Simulation summary

Crystal & System & Theory & Remark & Result \\
\hline
hydroxylated (111)-oriented slab of bixbyite Y2O3 with 3.1 bridged OH groups per nm² & C atom (in C3H9Si; bonded to 3 H and Si; C-Si 1.88 Å) of reacted SiMe3Cl (split into C3H9Si (on O) and Cl (on Y)), adsorption density 0.52 nm⁻² & PBEsol ΔSCF on r2SCAN+rVV10 geometries & not checked against measurements; other products may be lower & C 1s BE shift referenced to C attached to 3 H and one Si in chlorotrimethylsilane vapor -1.55 eV \\
1L-ZrS2 on polar 1L-CuGaP2Se6 & ZrS2 on the polar layer's Cu-bearing face, √3×√3 on 1×1 cells twisted by 30°, polar layer strained to fit with its dipole pointing at the interface & rev-vdW-DF2 with spin-orbit coupling & not checked against measurements & VBM vs. top-side vacuum level at Γ (supercell, folded BZ) -5.686 eV; VBM weight on layer 1 from the bottom 99 %; VBM weight on layer 2 from the bottom 1 %; EC − E_vac,top at M (supercell folded Brillouin zone) -5.494 eV; wavefunction weight on layer 1 from the bottom at the conduction band edge Ec 3 %; wavefunction weight on layer 2 from the bottom at the conduction band edge Ec 97 % \\
amorphous In-Zn oxide (In:Zn = 5:1) & O atom (bonded to 3 In at 2.12 to 2.16 Å), defect-free, quenched sample 3 & r2SCAN with semicore states & such values missed their lab check; a learned potential made the glass & oxygen-17 quadrupolar coupling C_Q 2.59 MHz \\
decomposition of surface-bound Al(CH3)Cl2 to surface-bound AlCl2 and CH3 on aluminum-terminated NiAl(100) & - & optB88-vdW//rev-vdW-DF2 & this method puts whole depositions too far uphill & energy of reaction with all species adsorbed separately 0.15 eV \\